GaN(0001) with 75 % F coverage relative to top-layer Ga, etch step *GaF + *N + HF(g) + H2O(g) → *GaF-F + *N-H + H2O(g), where F is shared with Ga (HF splitting its H-F bond over GaF and N, with H2O as the proton's relay), at a site where one N atom starts bonded to Ga at 1.95, Ga at 1.97, Ga at 1.98, Ga at 1.99 Å, 1.05 nm² cell | rev-vdW-DF2//r2SCAN+rVV10 (remark: not checked against measurements; a barrierless path may exist; a higher saddle may lie on the way; a lower path may exist; other bonds change too; the barrier may be largely the molecule's release from another site; the polar slab has an unscreened field; the saddle covers only a later part of the step) | activation energy from the adsorbed state 2.32 eV | E$_{TS}$ relative to the separated reactants -0.49 eV
interstitial Cl in the subsurface of Co/Si-terminated CoSi$_{2}$(110), 1.2 Cl atoms/nm², most stable site up to 2.15 Å deep | rev-vdW-DF2 (remark: metastable, as a structure with a displaced host atom lies over 1 eV lower) | Cl height above the topmost atoms of the clean surface -2.34 Å | shortest Cl–Co distance 2.06 Å | shortest Cl–Si distance 2.17 Å | net Bader charge of Cl -0.89 e
reaction Al(Me-amd)(CH3)* → Al(Me-amd)* + CH3* on Al/Cu-terminated η2-CuAl(001) (axes b < c < a), Me-amd: N,N'-dimethylacetamidinate | r2SCAN+rVV10//rev-vdW-DF2 (remark: the same calculation in rev-vdW-DF2 missed its lab check) | energy barrier for the surface reaction from the adsorbed initial state 1.80 eV
4H-SiC (P63mc), Sc on Si's site next to a vacancy of C, 4H polytype, charge -2, spin 1/2, on the hexagonal site of C and the quasi-cubic site of Si, about Cs symmetry, nucleus: Sc with 4 C at 2.18 to 2.95 Å, part of the defect and with the most spin | HSE06 hybrid DFT (remark: transition-metal guests' couplings missed their lab check) | ⁴⁵Sc HFC principal component A$_{ii}$ (smallest by absolute value) -0.88 MHz | intermediate-magnitude principal value of the ⁴⁵Sc hyperfine tensor -19.3 MHz | principal ⁴⁵Sc hyperfine coupling constant (largest in magnitude) 74.2 MHz | ⁴⁵Sc contact hyperfine coupling due to core spin polarization -22.9 MHz
HCl-dosed β-Si$_{3}$N$_{4}$(0001) with 6.0 nm⁻² OH and 6.0 nm⁻² NH, at HCl coverage 4.0 nm⁻², 1.50 nm² cell | r2SCAN+rVV10 (remark: a rebuilt layer, which a real surface needn't reach; the starting surface has a lower form) | Bader charge before modification (mean), lifted surface N bonded to 3 added H -2.01 e | average Bader charge after modification on lifted surface N bonded to 3 added H -1.13 e
diamond (C), Cl$_\text{C}$, net spin 2 μB at charge +1 and 3 μB at charge 0 | DD-r2SCAN (remark: the spin is unsure; such barriers missed their lab check, and real ones can be far lower) | Marcus barrier for electron capture in charge state +1 1.28 eV | Marcus hole-capture barrier, q = 0 1.18 eV
(101) surface of α-cristobalite SiO$_{2}$ with 4.9 Q³ silanols per nm², reaction Ta-O-H* + SiH(NMe2)3 → Ta-O-SiH(NMe2)2* + HNMe2 (next cycle's ligand exchange; following O-H* + TaCl5 → O-TaCl4* + HCl and then O-TaCl4* + H2O → O-TaCl3(OH)* + HCl and then O-TaCl3(OH)* + H2O → O-TaCl2(OH)2* + HCl and then O-TaCl2(OH)2* + H2O → O-TaCl(OH)3* + HCl and then O-TaCl(OH)3* + H2O → O-Ta(OH)4* + HCl; the grafted Ta is bonded to one O and one OH of the surface), 1.63 nm² cell | rev-vdW-DF2//r2SCAN+rVV10 (remark: r2SCAN+rVV10 missed its lab check on barriers; a barrierless path may exist; a higher saddle may lie on the way; the saddle covers only a later part of the step) | activation energy from the adsorbed state 0.41 eV | energy of the transition state with respect to the infinitely separated reactants -0.84 eV | largest energy rise from any state to any later state along the reaction coordinate, including product desorption 0.41 eV
amorphous In-Zn-O with In:Zn = 2:1, O atom (bonded to 3 In and 1 Zn at 2.07 to 2.25 Å), defect-free, quenched sample 3 | r2SCAN meta-GGA (remark: such values missed their lab check; a learned potential made the glass) | electric quadrupole coupling constant C_Q of the O-17 nucleus -2.29 MHz | electric-field-gradient (EFG) asymmetry η 0.34
shorted FeCAP made of (111)-oriented Pca21 ZrO$_{2}$ and Ru(0001) electrodes, 6 cation planes thick, hcp Ru strained to fit the film, abrupt single-domain model, polarization counted from cubic fluorite, with 1/2 H added for each outermost cation at its top interface, polarized toward the top interface | r2SCAN+rVV10 (remark: not checked against measurements) | electron barrier shift ΔΦ$_{e}$ at the upper interface (nonstoichiometric minus stoichiometric) -0.13 eV
InAs (F-43m), under a constant hydrostatic pressure of 8 GPa, in tension along [100], other stresses relaxed, stress and strain counted from the hydrostatic state | r2SCAN meta-GGA (remark: past the first instability in r2SCAN) | interatomic distance of the most elongated In-As neighbor pair at 32.5% strain in tension 2.689 Å
the gas-phase abstraction Ta((CH3)3CN)(N(CH3)2)3 + OH → Ta((CH3)3CN)(CH3NCH2)(N(CH3)2)2 + H2O | collision theory for hard spheres 5 Å across (remark: not checked against measurements; no saddle was found, and the real rate may be far lower) | upper bound on log10(k$_{∞}$/cm³ molecule⁻¹ s⁻¹) at 100 °C -9.3 | upper bound on log10(k$_{∞}$/cm³ molecule⁻¹ s⁻¹) at 200 °C -9.2 | upper bound on log10(k$_{∞}$/cm³ molecule⁻¹ s⁻¹) at 300 °C -9.2 | upper bound on log10(k$_{∞}$/cm³ molecule⁻¹ s⁻¹) at 400 °C -9.1
Ga on W's site in amorphous W36Si14N50, mean over sites | RPBE on r2SCAN geometries (remark: not checked against measurements; a learned potential made the glass; the glass settled further at some sites) | substitutional energy with respect to bulk gallium and bulk tungsten 0.20 eV
amorphous Si$_{46}$N$_{32}$C$_{26}$H$_{28}$ (SiCN:H, [H] = 21 at.%), reaction Si-H + H2 → Si-H + H2 of one molecule with one Si-H bond, at one 1.49 Å bond picked as typical, with the attacked Si bonded to 1 H, 1 N and 2 C, and the leaving H to 1 Si | PBE0-D3(BJ) on r2SCAN+rVV10 geometries (remark: barely checked against measurements; the glass is a bond-switching model; other bonds change too; this glass's gap and easiest reactions may be those of defects; probably about 0.2 eV too low, to judge by coupled cluster on molecules) | reaction barrier measured from the free molecule and the empty glass 2.51 eV | activation barrier ΔE‡ referenced to the molecule's most stable precursor state at the bond 2.45 eV
amorphous In-Ga-O with In:Ga = 1:2, Ga atom (bonded to 4 O; 3.72 Å from the defect) at interstitial H (charge +1; as a hydroxyl; nearest metals Ga at 2.5 Å, Ga at 2.7 Å, Ga at 2.7 Å, In at 2.7 Å and Ga at 3.3 Å) | r2SCAN meta-GGA (remark: not checked against measurements; a learned potential made the glass; without the cell's charged background, about 0.2 eV higher per unit of positive charge; with the core hole its sign may differ) | initial-state Ga 1s core-level shift (CLS) from the mean Ga binding energy in the defect-free film 0.03 eV | initial-state chemical shift of the Ga 1s XPS binding energy from the same atom's defect-free value 0.04 eV
the reaction HCOOH* → CHOH* + O* on Mo(110) precovered with 2.3 acac per nm², 1.75 nm² cell, acac: acetylacetonate | r2SCAN+rVV10//rev-vdW-DF2 (remark: not checked against measurements; the layer has a lower arrangement that the search missed) | reaction energy at infinite separation of the adsorbed species -1.68 eV
adsorbed Ag atom (Ag_ad) on free-standing monolayer 1T-HfS$_{2}$ | dielectric-dependent range-separated hybrid r2SCAN (remark: a shallow level, mostly set by the cell's size; depends on the cell's size; such values missed their lab check) | (0/+1) level relative to the valence band maximum 2.38 eV | donor ionization energy (0/+1) 0.68 eV | vacuum-aligned ε(+1/0) -5.12 eV